## In4B2As3Sb3 (P3m1)
r2SCAN results
remark: doubtful: differences from other cells or methods may come from unequal k-meshes, smearings or other settings; without LO-TO splitting
highest zone-center phonon frequency: 599 cm⁻¹

## GaPdPt2 (P4/mmm)
PBEsol results
elastic constant C13: 200.8 GPa
elastic constant C33: 275.8 GPa
elastic constant C44: 77.09 GPa
Drude plasma energy (mean over directions): 6.671 eV
Drude plasma energy (in the basal plane): 6.805 eV
Drude plasma energy (along c): 6.396 eV

## ordered CrS1.5Se0.5 (P3m1), pressurized to 8 GPa
LDA results
volume: 14.2 Å³ per atom

## Ti2Ba3O7 (I4/mmm)
MGGAC results
remark: doubtful
hole mass (harmonic mean over directions): 5.236 m_e

## Ag4SrAs2 (R-3m)
HSE06 results
density of states within about 0.2 eV of the Fermi level: 0.054 states/eV per atom

## Ga2B2P3Sb (R3m)
r2SCAN results
lowest optical phonon at the zone centre (negative if imaginary): 72.22 cm⁻¹

## ordered In0.8Al0.2P0.8As0.2 (Imm2)
PET-OMAD-S (machine-learned potential) results
formation energy: -0.26 eV per atom

## Mg3Te2S (Cc)
TASK results
calculated band gap: 4.18 eV

## AlHg2AgS4 (I-42m)
r2SCAN results
formation energy: -0.57 eV per atom

## HgZnCaF6 (Imm2)
DD-PBE0 results
calculated band gap: 6.75 eV

## POFCl2 (P21/c)
rVV10 results
lowest optical phonon at the zone centre (negative if imaginary): 23.84 cm⁻¹

## P2O3 (diphosphorus trioxide) (R3m)
rev-vdW-DF2 results
calculated smallest direct gap: 4.149 eV

## O (oxygen) (Cmme)
LDA results
remark: without LO-TO splitting
highest zone-center phonon frequency: 1609 cm⁻¹

## tetragonal YC2 (I4/mmm), +1% uniaxial strain along [110]
HSE06 results
lowest optical phonon at the zone centre (negative if imaginary): 313.3 cm⁻¹

## Pd2PtMg (P4/mmm), biaxially strained by -2% in the (001) plane
PET-OMat-S (machine-learned potential) results
lowest optical phonon at the zone centre (negative if imaginary): 118.7 cm⁻¹

## RuHfZr4 (P4/mmm)
HSE06 results
remark: without LO-TO splitting
highest zone-center phonon frequency: 231 cm⁻¹